Simulation summary

We ran LAK on r²SCAN geometries on a Zn atom (bonded to 4 O; to 3 O without the defect; 2.62 Å from the defect) at an O vacancy (charge +2; the missing O was bonded to 1 Ga and 2 Zn; nearest metals Zn at 1.9 Å, Ga at 2.1 Å, Zn at 2.6 Å, Zn at 2.8 Å and Zn at 3.3 Å) in amorphous InGaZnO4 (a-InGaZnO4) (remark: such values missed their lab check; a learned potential made the glass) and found that its ⁶⁷Zn NMR quadrupolar coupling parameter C_Q is -30.1 MHz.